Q: What does r2SCAN+rVV10 give for the reaction Ti-O + NH3 → Ti-NH2 + H-O of one molecule with one Ti-O bond in amorphous-phase TiO2 (at one 1.79 Å bond picked for a low product, with the attacked Ti bonded to 5 O, and the leaving O to 2 Ti at an angle of 138° to the bond, in the product) (remark: a learned potential made the glass; other bonds change too; the attacked bond doesn't fully break)?
A: The Bader charge of the attacked Ti is 2.27 e, the Bader charge of the leaving O is -1.26 e, the Bader charge of the molecule's N is -1.31 e and the Bader charge of the transferred H is 0.66 e.